Computed values

formula	case	theory	remark	ΔE to the non-interacting products (reaction energy) [eV]	E_rxn, adsorbed final state, no desorption [eV]	energy needed to release the adsorbed product into the gas phase [eV]
clean Si(001)-2×1, strained by −3.0% in its plane, with its top layer of Sb	reaction 2 Sb (top layer) → Sb2(g) + a dimer vacancy (desorption of a group V dimer) at the two atoms of one dimer (bare Sb and bare Sb), 2.22 nm² cell	RPBE//r2SCAN+rVV10	not checked against measurements; for the first to leave a perfect terrace	1.85	1.86	-0.01